Cd2Si2AsP3 [C2], vacant P site, 4c site (0.25, 0.24, 0.3) | r2SCAN with HSE06 band edges (remark: further charges may be stable) | transition level above valence band (+3/+1) 0.10 eV | transition level below conduction band (+3/+1) 1.81 eV | transition level above valence band (+1/0) 0.80 eV | transition level below conduction band (+1/0) 1.11 eV | transition level above valence band (0/-1) 0.98 eV | transition level below conduction band (0/-1) 0.93 eV
Mg3Se2S [Cc], Mg vacancy, site 4a at 0.02 0.42 0.01 | r2SCAN+rVV10 with HSE06 band edges (remark: further charges may be stable) | transition level above valence band (+2/-1) 0.93 eV | transition level below conduction band (+2/-1) 2.92 eV | transition level above valence band (-1/-2) 2.38 eV | transition level below conduction band (-1/-2) 1.47 eV
tetragonal yttrium niobate [I4_1/a], Ti replacing Nb | r2SCAN with HSE06 band edges (remark: further charges may be stable) | transition level above valence band (+1/-1) 1.08 eV | transition level below conduction band (+1/-1) 4.37 eV
CaMg(AsO4)F [C2/c], vacant O site, 8f site at (0.18, 0.44, 0.92) | HSE06 (remark: further charges may be stable) | transition level above valence band (+2/0) 2.82 eV | transition level below conduction band (+2/0) 3.49 eV